Within r²SCAN+rVV10, initially bare ZrN(100), after adsorbing 19.1 H per nm² (0.84 nm² cell) (remark: a rebuilt layer, which a real surface needn't reach) is found to have a mean QTAIM (Bader) atomic charge of added H bonded to 2 Zr of -0.53 e and a d(H-Zr), mean for added H bonded to 2 Zr of 2.014 Å. Within r²SCAN+rVV10, bare SrO-terminated tetragonal SrTiO₃(001) after adsorption of 0.8 HF per nm² (lateral cell area of 1.21 nm²) is found to have a mean QTAIM (Bader) atomic charge of added F bonded to 2 Sr of -0.86 e and a d(F-Sr), mean for added F bonded to 2 Sr of 2.471 Å. Within r²SCAN+rVV10, AlN(101̄0) terminated by one NH₂ per top Al and one H per top N, after NH₂→Br substitution of 6.5 per nm² (lateral cell area of 0.93 nm²) is found to have a mean QTAIM (Bader) atomic charge of added Br bonded to 1 Al of -0.79 e and a d(Br-Al), mean for added Br bonded to 1 Al of 2.292 Å. Within r²SCAN+rVV10, the initially clean α-Al₂O₃(11̄02) surface with 6.6 O atoms per nm² each replaced by 2 Cl (lateral cell area of 1.22 nm²) (remark: a rebuilt layer, which a real surface needn't reach) is found to have a mean QTAIM (Bader) atomic charge of added Cl bonded to 1 Al of -0.82 e and a d(Cl-Al), mean for added Cl bonded to 1 Al of 2.126 Å. initially bare GaN(10-10), after replacing 2 N by 3 O at 6.1 places per nm² (lateral cell area of 0.99 nm²) was studied in r²SCAN+rVV10, where its mean q_Bader of added O (bound to 3 Ga, at least one of them > 0.6 Å above the O) equals -1.32 e and its average O-Ga bond length for added O bonded to 3 Ga (at least one of them more than 0.6 Å above the O) equals 1.903 Å. Within r²SCAN+rVV10, the clean (110) surface of rutile-phase GeO₂ following HCl adsorption to a coverage of 8.4 molecules/nm² (lateral cell area of 1.07 nm²) (remark: sensitive to the slab's thickness) is found to have a mean QTAIM (Bader) atomic charge of added Cl bonded to 1 Ge of -0.56 e and a d(Cl-Ge), mean for added Cl bonded to 1 Ge of 2.229 Å. Within r²SCAN+rVV10, O adsorbed on clean Rh(111), coverage 24.1 nm⁻² (lateral cell area of 0.75 nm²) (remark: a rebuilt layer, which a real surface needn't reach; r2SCAN+rVV10's magnetism here may be an artefact) is found to have a mean QTAIM (Bader) atomic charge of added O bonded to 3 Rh of -0.84 e and a d(O-Rh), mean for added O bonded to 3 Rh of 1.982 Å. initially adsorbate-free bixbyite Y₂O₃(111) with 9.3 O per nm² swapped for S (lateral cell area of 1.94 nm²) was studied in r²SCAN+rVV10 (remark: a rebuilt layer, which a real surface needn't reach), where its mean QTAIM (Bader) atomic charge of added S bonded to 3 Y equals -1.33 e and its d(S-Y), mean for added S bonded to 3 Y equals 2.678 Å. initially bare rutile SnO2(110), after adsorbing 7.0 HF per nm² (1.29 nm² cell) was studied in r²SCAN+rVV10 (remark: sensitive to the slab's thickness), where its mean QTAIM (Bader) atomic charge of added F bonded to 1 Sn equals -0.75 e and its d(F-Sn), mean for added F bonded to 1 Sn equals 1.970 Å. Within r²SCAN+rVV10, initially bare 4H-SiC(112̄0) after adsorption of 7.5 HF per nm² (lateral cell area of 1.07 nm²) is found to have a mean QTAIM (Bader) atomic charge of added H bonded to 1 C of 0.09 e and a d(H-C), mean for added H bonded to 1 C of 1.097 Å. Within r²SCAN+rVV10, bare GaAs(110) following hydrogen adsorption, 1.5 × 10¹⁴ cm⁻² H added (lateral cell area of 1.35 nm²) is found to have a mean QTAIM (Bader) atomic charge of added H bonded to 1 Ga of -0.35 e and a d(H-Ga), mean for added H bonded to 1 Ga of 1.552 Å. silicon (111) surface, initially bare with a (2×2) adatom and rest-atom structure, with 19.5 × 10¹⁴ F atoms/cm² adsorbed (lateral cell area of 1.53 nm²) was studied in r²SCAN+rVV10 (remark: a rebuilt layer, which a real surface needn't reach), where its mean QTAIM (Bader) atomic charge of added F bonded to 1 Si equals -0.87 e and its d(F-Si), mean for added F bonded to 1 Si equals 1.585 Å. Within r²SCAN+rVV10, I adsorbed on clean Nb(110), coverage 13.0 nm⁻² (lateral cell area of 0.92 nm²) (remark: a rebuilt layer, which a real surface needn't reach) is found to have a mean QTAIM (Bader) atomic charge of added I bonded to 3 Nb of -0.51 e and a d(I-Nb), mean for added I bonded to 3 Nb of 2.921 Å. Within r²SCAN+rVV10, Cl adsorbed on clean Ta(110), coverage 6.5 nm⁻² (lateral cell area of 0.92 nm²) is found to have a mean QTAIM (Bader) atomic charge of added Cl bonded to 3 Ta of -0.70 e and a d(Cl-Ta), mean for added Cl bonded to 3 Ta of 2.564 Å.